{"compound": "Si52N56H16 model of Si-rich a-SiN:H with 13% hydrogen content", "system": "reaction Si-N + HBr → Si-Br + H-N of one molecule with one Si-N bond, one site selected for a low TS, d(Si–N) = 1.78 Å, neighbors: 3 N + 1 Si (attacked Si), 3 Si (leaving N), ∠Si–N–Si = 103°, 113° from this bond", "method": "rev-vdW-DF2 on r²SCAN+rVV10 geometries", "remark": "barely checked against measurements; the glass is a bond-switching model; probably about 0.2 eV too low, to judge by coupled cluster on molecules; next to no barrier is left with zero-point energy; the attacked bond doesn't fully break", "activation barrier (from the molecule's lowest state beside the bond) [eV]": 0.05}
{"compound": "O vacancy with added H and F near the interface of SiO2 on Si0.75Ge0.25(001) strained to Si", "system": "at a depth of 0.3 Å in the Si0.75Ge0.25 from interface 1", "method": "DFT (r2SCAN)", "remark": "one site in one model; not checked against measurements", "passivation reaction energy (negative if exothermic) exchanging atoms with H2 molecules and F2 molecules (Fermi level at mid-gap of Si0.75Ge0.25) [eV]": -4.48, "passivation reaction energy (negative if exothermic) from HF (Fermi level at mid-gap of Si0.75Ge0.25) [eV]": -1.66}
{"compound": "amorphous InGaZnO_x (In/Ga/Zn molar ratio 5/1/3)", "system": "O atom (bonded to 2 In and 2 Zn at 1.92 to 2.18 Å), quenched sample no. 5, free of defects", "method": "LAK on r²SCAN geometries", "remark": "such values missed their lab check; a learned potential made the glass", "quadrupole coupling C_Q of ¹⁷O [MHz]": -1.11}
{"compound": "W2C (ditungsten carbide)", "space_group": "P-31m", "system": "oxygen interstitial migration", "method": "PBEsol on rescaled r²SCAN geometries", "remark": "not checked against measurements", "migration barrier for diffusion within the (001) plane (without zero-point energy) [eV]": 0.81, "migration barrier for diffusion within the (001) plane (with zero-point energy from r2SCAN) [eV]": 0.77}
{"compound": "amorphous GaZnO_x (Ga/Zn = 5/1)", "system": "Ga atom (bonded to 4 O at 1.81 to 1.92 Å), quenched sample no. 3, free of defects", "method": "r²SCAN with semicore states", "remark": "such values missed their lab check; a learned potential made the glass", "quadrupole coupling C_Q of ⁷¹Ga [MHz]": 21.8}
{"compound": "otherwise clean Si(001) 2×1", "system": "reaction F* + H* → HF(g) (recombinative desorption) at neighbouring atoms of two dimers in one row (Si-F and Ge-H), computational cell spanning 2.36 nm^2", "method": "HSE06-D3(BJ)//r²SCAN+rVV10", "remark": "not checked against measurements; the reference surface relaxed to a lower form", "reaction energy (to the separated products) [eV]": 2.34, "reaction energy (to the adsorbed products, before desorption) [eV]": 2.27, "desorption energy of the gaseous product [eV]": 0.07}
{"compound": "bcc-Mo Σ11[1-10](332) STGB with Ru impurities", "system": "substitutional at Mo site, 4.3 solute atoms/nm²", "method": "DFT (r2SCAN)", "shortest Ru-Mo distance [Å]": 2.51, "Bader charge of the Ru solute [e]": -0.94, "expansion normal to the boundary, relative to the clean one [Å]": -0.08}
{"compound": "amorphous InGaZnO_x (In/Ga/Zn molar ratio 1/3/2)", "system": "O atom (bonded to 1 In and 2 Ga; 3.41 Å from the defect) at interstitial H (charge -1; as a hydroxyl; nearest metals Ga at 2.4 Å, Ga at 2.7 Å, Ga at 2.7 Å, In at 2.7 Å and In at 2.8 Å)", "method": "LAK on r²SCAN geometries", "remark": "such values missed their lab check; a learned potential made the glass; metals trap two of the electrons, and in HSE06 such forms are almost never as stable as charge +1", "quadrupole coupling C_Q of ¹⁷O [MHz]": 4.30}
{"compound": "(001) facet of monoclinic ZrO2 hydroxylated to 7.5 bridging OH sites per nm²", "system": "band of the umbrella of CH3 bonded to Si (3 modes per cell) at the reacting site after the step O-H* + SiMe3(NMe2) → O-SiMe3* + HNMe2, slab model with a cell area of 1.1 nm²", "method": "DFT-PBEsol", "remark": "not checked against measurements; the product may have lower forms", "infrared intensity (per cell, field normal to the surface) [km/mol]": 19}
{"compound": "dissociation of adsorbed HCOOH into adsorbed HCOO and H on F-precovered Ir(211) (12.8 F atoms per nm²)", "system": "periodic surface cell of 1.09 square nanometres", "method": "r²SCAN+rVV10//rev-vdW-DF2", "remark": "not checked against measurements", "reaction energy (each species adsorbed separately) [eV]": 0.33}
{"compound": "SiH4(a) → SiH3(a) + H(a) on Si-terminated CoSi2(111) predosed to a coverage of 5.4 Co atoms/nm²", "system": "periodic surface cell of 1.12 square nanometres", "method": "harmonic transition-state theory on rev-vdW-DF2", "remark": "this method missed its lab check on clean surfaces' barriers; an adsorbed state may be short-lived; it may split as it lands; no saddle was found on the path", "log10 of the forward rate constant in s⁻¹ (200 °C)": 12.6, "log10 of the forward rate constant in s⁻¹ (300 °C)": 12.8, "log10 of the forward rate constant in s⁻¹ (400 °C)": 13.0}
{"compound": "transition state of the gas-phase reaction Mo((CH3)3CN)2(N(CH3)2)2 + SiH3OH → Mo((CH3)3CN)2(N(CH3)2)(OSiH3) + HN(CH3)2", "system": "singlet path; second reactant: a molecular model of a lone silanol, in its smallest model; surface modeled: silica", "method": "ωB97X-D3(BJ)", "H-N distance (forming bond) [Å]": 1.33, "H-N Mayer bond order (forming bond)": 0.37}
{"compound": "ordered Mg0.25Zn0.75Se", "space_group": "P-43m", "system": "interstitial ruthenium (Ru(i)), ordered structure, atoms exchanged with the bulk elements", "method": "r²SCAN with HSE06 band edges", "remark": "a lower state may be missing; not checked against measurements", "formation energy with Fermi level in mid gap [eV]": 3.22, "most stable charge with Fermi level in mid gap [e]": 1}
{"compound": "Al2O3/Al0.25Ga0.75N(0001) stack", "system": "O atom (bonded to 1 H at 0.98 Å and 2 Al at 1.77 to 1.81 Å; bonded to the added H; 4.9 Å into the amorphous Al2O3 from the interface at the Ga face (0001) of Al0.25Ga0.75N) at interstitial H (charge +1; 4.9 Å into the amorphous Al2O3 from the interface at the N face (000-1) of Al0.25Ga0.75N) in a stack", "method": "r²SCAN ΔSCF on HSE06 geometries", "remark": "atoms' shifts narrowly missed their lab check; one small model of the interface; the glass has partly ordered", "core-level O 1s binding-energy shift (relative to the mean line inside the amorphous Al2O3 without the defect) [eV]": 1.79}
{"compound": "bare 4H-SiC(11-20) surface", "system": "etch step ClF3(g) → ClF (near the surface, with no covalent bond to it) + 2 F (each on 1 Si) (ClF3 breaking its Cl-F bond), in-plane supercell area: 1.07 nm2", "method": "r²SCAN+rVV10", "remark": "not checked against measurements; its electronic state is in doubt", "reaction energy (from the separated reactants to the product) [eV]": -7.59}
{"compound": "sinoite (disilicon dinitride oxide)", "system": "nitrogen antisite on the oxygen site neighboring an oxygen antisite on the nitrogen site (N(O)–O(N)), q = -1, S = 1/2, approximately C1 symmetry", "method": "r²SCAN on HSE06 geometries", "remark": "this charge is never the stable one", "net spin on all the N atoms [electrons]": 0.21, "net spin on all the O atoms [electrons]": 0.14, "net spin on all the Si atoms [electrons]": 0.65}